{"formula": "InGaZnO4 in the amorphous state", "case": "In atom (bonded to 6 O; 3.92 Å from the defect) at an O vacancy holding one H (charge +1; as H on metal; the missing O was bonded to 1 In, 1 Ga and 1 Zn; nearest metals Ga at 1.7 Å, Zn at 2.1 Å, In at 2.3 Å, Zn at 2.8 Å and Zn at 3.0 Å)", "xc": "LAK on r2SCAN geometries", "remark": "such values missed their lab check, which had only other elements; a learned potential made the glass", "nuclear quadrupole interaction constant C_Q(¹¹⁵In) [MHz]": -194}
{"formula": "the gas-phase reaction Sc(SH)3 → Sc(SH)2 + SH", "xc": "r2SCAN-D4//PBE0-D3(BJ)", "remark": "not checked against measurements", "ΔH_diss(298 K) of the bond [kJ mol⁻¹]": 387.5}
{"formula": "a random fcc Ir0.5Rh0.5 alloy", "xc": "r2SCAN", "average net atomic charge of Rh from Bader analysis [e]": 0.07, "average net atomic charge of Ir from Bader analysis [e]": -0.07}
{"formula": "amorphous Ga2O3", "case": "Ga atom (bonded to 4 O; to 5 O without the defect; 2.07 Å from the defect) at an O vacancy (charge +2; the missing O was bonded to 3 Ga; nearest metals Ga at 2.1 Å, Ga at 2.4 Å, Ga at 3.0 Å, Ga at 3.2 Å and Ga at 3.5 Å)", "xc": "LAK on r2SCAN geometries", "remark": "such values missed their lab check; a learned potential made the glass; the structure isn't a minimum in HSE06; includes a lasting rearrangement of the glass", "C_Q(⁷¹Ga) [MHz]": 24.7}
{"formula": "L12 Al3Sc", "sg": "Pm-3m", "case": "Ge on Sc's site", "xc": "PBEsol", "remark": "not checked against measurements", "ΔE^f (hydrostatic, ΔV/V0 = -1.5%) [meV]": 22, "ΔE^f (hydrostatic, ΔV/V0 = +1.5%) [meV]": -23, "change in defect formation energy at -2% biaxial strain in the (001) plane [meV]": 27, "change in defect formation energy at +2% biaxial strain in the (001) plane [meV]": -62, "ΔEf at -1% strain under uniaxial stress along [100] [meV]": 7, "ΔEf at +1% strain under uniaxial stress along [100] [meV]": -12}
{"formula": "a 6-atom Cu cluster on monolayer h-BN", "case": "unreacted with the surface", "xc": "HSE06+D3(BJ)//r2SCAN+rVV10", "remark": "the same calculation in r2SCAN+rVV10 missed its lab check; the flat form isn't level", "energy of the heaped or upright form less the flat-lying form [eV]": -0.09}
{"formula": "amorphous indium-zinc oxide (5:1 In:Zn)", "case": "O atom (bonded to 4 In; 2.92 Å from the defect) at an O vacancy holding two H (charge 0; as two H on metals; the missing O was bonded to 3 In; nearest metals In at 2.0 Å, In at 2.1 Å, In at 2.3 Å, In at 2.8 Å and In at 3.3 Å)", "xc": "r2SCAN", "remark": "not checked against measurements; a learned potential made the glass; with the core hole its sign may differ", "initial-state O 1s core-level binding energy shift relative to the O average in the defect-free film [eV]": -0.01, "initial-state O 1s core-level shift (CLS) from the same atom's binding energy in the pristine structure [eV]": -0.09}
{"formula": "aqueous-phase oxidation of GeH(SiH3)2-SiH3 (a cluster representing SiGe) at the Ge-Si bond by the HO2⁻ ion", "case": "stepwise oxidation mechanism, 3 additional explicit waters, etchant concentration 1 mol/L", "xc": "LC-ωPBE-D3(BJ)/SMD//B3LYP-D4", "remark": "this method missed its lab check; the change with temperature is unreliable; ωB97M-V's barriers for Ge and SiGe are far above those from measured etch rates", "decadic logarithm of the Eyring–Polanyi rate per bond in s⁻¹ at 80 °C with etchant at 1 mol dm⁻³": -0.5}
{"formula": "the gas-phase dissociation SiCl3(OtBu)⁻ → SiCl2(OtBu)⁻ + Cl", "xc": "ωB97M-V//ωB97X-D3(BJ)", "remark": "not checked against measurements", "dissociation energy at 0 K [eV]": 2.57}
{"formula": "the gas-phase dissociative ionization e⁻ + CHF2CF2CHF2 → CHF2CFCHF2 + F⁺ + 2 e⁻", "case": "parent molecule: 1,1,2,2,3,3-hexafluoropropane", "xc": "ωB97M-V//ωB97X-D3(BJ)", "thermochemical threshold at 0 K [eV]": 22.46}
{"formula": "COOH* on Cu(111)", "xc": "rev-vdW-DF2", "Bader charge on the adsorbate (net) [e]": -0.44, "Δφ on adsorption at 0.9 nm² per adsorbate [eV]": -0.40, "harmonic ν_max of the adsorbate [cm-1]": 3445}
{"formula": "the gas-phase ligand exchange BBr3 + BH3 → BHBr2 + BH2Br", "xc": "PW6B95-D3(BJ)//ωB97X-D3(BJ)", "remark": "not checked against measurements", "ΔH of reaction at 298 K [kJ mol⁻¹]": -29.0}
{"formula": "elementary step CH3CH* + * → CH3* + CH* on Si-terminated Mo3Si(110)", "xc": "RPBE//rev-vdW-DF2", "ETS − EIS, with the adsorbed reactant as initial state [eV]": 1.44}
{"formula": "L12 HfRh3", "case": "geometry optimized at the r²SCAN level", "xc": "HSE06", "ballistic-limit conductance per cross-sectional area, current crossing the (001) plane [×10¹⁵ S/m²]": 0.884, "ballistic-limit conductance per cross-sectional area, current crossing the (110) plane [×10¹⁵ S/m²]": 0.922, "ballistic-limit conductance per cross-sectional area, current crossing the (111) plane [×10¹⁵ S/m²]": 0.960}
{"formula": "gaseous TiH2Cl", "case": "name: chlorodihydridotitanium", "xc": "CCSD(T)//ωB97X-D3(BJ)", "remark": "not checked against measurements", "vertical ionization energy [eV]": 8.95, "adiabatic ionization energy (AIE) including structural rearrangement of the cation [eV]": 7.60, "vertical electron affinity (VEA) [eV]": 1.19, "EA_adiab [eV]": 1.46, "VDE of the anion [eV]": 1.77}
{"formula": "beta-Si3N4", "case": "pair made of aluminum substituting for silicon and carbon substituting for nitrogen, charge +1, spin 1/2, on the N site with 3 Si at a mean 1.73 Å, about C1 symmetry, nucleus: Al with 3 N at 1.78 to 1.79 Å and 1 C at 2.26 Å, part of the defect, 2.26 Å from the atom with the most spin", "xc": "HSE06", "²⁷Al quadrupolar coupling constant [MHz]": 22.3, "η_EFG": 0.19, "spin-up minus spin-down electron count in the atom's Voronoi cell [electrons]": 0.065, "s-projected spin magnetization within the atom's PAW sphere [electrons]": 0.002, "l = 1 component of the spin population in the atom's PAW sphere [electrons]": 0.019, "Nd↑ − Nd↓ in the atom's PAW sphere [electrons]": 0.014}
{"formula": "the gas-phase reaction SiF2(OH)2 → SiF2(OH) + OH", "xc": "a collision-limit estimate on ωB97M-V//PBE0-D3(BJ)", "remark": "not checked against measurements", "log₁₀ of the upper-bound high-pressure-limit rate coefficient in s⁻¹ at 200 °C": -45.6, "log₁₀ of the upper-bound high-pressure-limit rate coefficient in s⁻¹ at 300 °C": -34.5, "log₁₀ of the upper-bound high-pressure-limit rate coefficient in s⁻¹ at 400 °C": -26.6}
{"formula": "C diffusion in fcc Rh along the Σ3 (111) symmetric tilt grain boundary with tilt axis [1-10]", "xc": "r2SCAN", "remark": "this method missed its lab check", "segregation energy from the energetically most favorable site in bulk rhodium (negative if exothermic) [eV]": 0.00}
{"formula": "amorphous SiO2 surface with 4.1 fluorine atoms per square nanometer", "case": "etch step (*O)SiF3 + HF(g) + HF(g) → *OH + HF(g) + SiF4(g) (HF breaking the last Si-O back bond, with a second HF as the proton's relay; once the site has reacted with 1 HF), Si center with bond distances of 1.56, 1.57 and 1.57 Å to F and 1.61 Å to O before reaction, 1.61 Å bond cleaved, 1.45 nm² simulation cell", "xc": "HSE06-D3(BJ)//r2SCAN+rVV10 with a CCSD(T) cluster correction", "remark": "r2SCAN+rVV10 missed its lab check on barriers; one patch of a glass that a learned potential made; one site of one small amorphous model; the surface is metastable, as it has a lower form", "activation energy from the adsorbed state [eV]": 1.02, "barrier height relative to the separated reactants [eV]": 0.44, "activation energy of the reverse reaction starting from the adsorbed products [eV]": 1.25, "overall activation barrier including desorption (largest uphill energy difference from any state to a later one) [eV]": 1.02}
{"formula": "the reaction AlH2(CH3)* → AlH(CH3)* + H* on Al/Ir-terminated IrAl(110)", "xc": "rev-vdW-DF2", "aluminum-hydrogen distance in the activated complex (bond being broken) [angstrom]": 2.80, "imaginary frequency of the transition state (magnitude, rigid slab) [cm-1]": 407, "q_Bader(ads) at the TS [e]": 0.95, "ZPVE correction to the forward barrier height [eV]": -0.06}
{"formula": "freestanding ZrO2 thin film with (111) surfaces and 5 cation layers derived from the cubic P-43m structure", "case": "2 H2O adsorbed on each surface per 45 Å² cell", "xc": "r2SCAN+rVV10", "remark": "not checked against measurements; the film left that phase as it relaxed, and what it became depends on the search; sensitive to the arrangement of H", "layer-resolved ECoN, cation layer 1 from the higher-E_vac surface": 5.9, "layer-resolved ECoN, cation layer 2 from the higher-E_vac surface": 6.3, "layer-resolved ECoN, cation layer 3 from the higher-E_vac surface": 6.5, "layer-resolved ECoN, cation layer 4 from the higher-E_vac surface": 6.5, "layer-resolved ECoN, cation layer 5 from the higher-E_vac surface": 6.1}
{"formula": "amorphous indium-zinc oxide (2:1 In:Zn)", "case": "Zn atom (neighbours O at 2.05, 2.11, 2.13, 2.13 and 2.15 Å; nearest metal In at 2.92 Å; 2.95 Å from the defect) at interstitial H (charge +1; as a hydroxyl; nearest metals Zn at 2.7 Å, In at 2.7 Å, In at 2.9 Å, Zn at 3.0 Å and In at 3.2 Å)", "xc": "HSE06 on r2SCAN geometries", "remark": "such values missed their lab check; a learned potential made the glass", "⁶⁷Zn NQCC (C_Q) [MHz]": 16.1, "quadrupolar asymmetry": 0.30}
{"formula": "GaN (11-20) surface, otherwise clean", "case": "reaction H2(g) + C2H5* → H* + C2H6(g) (exchange with a surface group; the molecule's H atom bonds to the surface group's C atom, and the rest of the molecule stays on the surface) at a surface Ga atom, neighbouring N site occupied by H, cell area 1.14 nm²", "xc": "HSE06-D3(BJ)//r2SCAN+rVV10", "remark": "not checked against measurements", "activation energy from the adsorbed state [eV]": 1.63, "transition state energy with respect to the isolated reactants [eV]": 1.46, "reverse reaction barrier relative to the adsorbed product state [eV]": 1.92, "overall barrier height, largest energy difference between any state and a later, higher one, counting desorption [eV]": 1.63}
{"formula": "the gas-phase dissociative ionization e⁻ + MoMe3 → MoMe2⁺ + CH3 + 2 e⁻", "xc": "B2GP-PLYP-D3(BJ)//ωB97X-D3(BJ)", "remark": "not checked against measurements", "thermochemical threshold at 0 K [eV]": 9.86}